First-principles data

## Ge₅Si (P3m1, No. 156), (11-20) slab, H-terminated 8.1 Å slab
HSE06 results
ionization energy: 4.9 eV

## monoclinic GeP (C2/m), sheet, 2 layers
LDA results
ionization energy: 5.4 eV

## MgZn₂S₂Se (P3m1, No. 156), (11-20) slab, slab thickness = 7.8 Å
PBEsol+D3(BJ) results
ionization energy: 6.1 eV

## LiGaSe2, (11-20) film, about 8 Å thick (on the ordered crystal's own axes), with S for the outermost Se
GGA-PBE results
ionization energy: 5.8 eV

## Ge5SiP6 (Cm), sheet, 2 layers
PBE+D3(BJ) results
ionization energy: 5.0 eV

## Bi₃SbTe₆ (Cm, No. 8), two-dimensional crystal, 2 layers thick
r²SCAN+D4 results
remark: doubtful
ionization energy: 5.0 eV

## CaMgO₄ (P2₁/c, No. 14), (001) slab, slab thickness = 10.3 Å
GGA-PBE results
ionization energy: 4.4 eV

## LaOF (F-43m), (110) surface, 4.1 Å film
LDA results
ionization energy: 5.7 eV

## stishovite (silica) (P4₂/mnm, No. 136), (100) slab, slab thickness = 14.7 Å
LAK results
ionization energy: 9.1 eV
experiment: SiO2 (amorphous): ionisation energy 9.4 eV

## LaYSc₂O₆ (Cm, No. 8), (010) slab, slab thickness = 5.2 Å
TPSS results
ionization energy: 4.3 eV

## GeSb₂SeTe₃ (R3m, No. 160), two-dimensional crystal, 1L
HSE06@PBE results
remark: doubtful
ionization energy: 5.0 eV

## GaAl₅P₂As₄ (Cm, No. 8), (010) slab, slab thickness = 6.0 Å
HSE06@PBE results
ionization energy: 5.7 eV